Computed values

reaction Al(iPr-amd)I* → Al(iPr-amd)* + I* on Al-terminated NiAl(100), iPr-amd: N,N'-diisopropylacetamidinate | r²SCAN+rVV10//rev-vdW-DF2 (remark: this method puts whole depositions too far uphill) | reaction energy with each species adsorbed separately -0.23 eV
RuSi [Pm-3m], V migration by the interstitial mechanism | r2SCAN | net Bader charge of the V atom in the transition state 0.58 e | V magnetic moment at the saddle point 0 μB | V_rel (saddle point) 25.0 Å³ | minimum V-Ru distance at the transition state 2.10 Å | minimum V-Si distance at the transition state 2.11 Å
gaseous VCl3(NCO), name: trichloro(isocyanato)vanadium | ωB97M-V//ωB97X-D3(BJ) (remark: not checked against measurements; unsure, as CCSD(T) disagrees) | ionization energy without geometry relaxation 9.59 eV | adiabatic ionization energy (AIE) 9.26 eV
AlN (aluminum nitride), Sc_Al-H_i pair, spin magnetic moments of 0 and 1 μB in charge states +1 and 0, respectively, metastable in charge state 0 | HSE06 (remark: one charge is never the lowest (negative U); such values missed their lab check) | lattice relaxation energy in charge state +1, starting from the relaxed structure of charge state 0 1.13 eV | Huang–Rhys factor S for relaxation in charge state +1 from the geometry of charge state 0 20 | 1D effective phonon energy ħΩ, charge +1, +1/0 CCD 52 meV | lattice relaxation energy in charge state 0, starting from the relaxed structure of charge state +1 0.86 eV | Huang–Rhys factor S for relaxation in charge state 0 from the geometry of charge state +1 15 | 1D effective phonon energy ħΩ, charge 0, +1/0 CCD 49 meV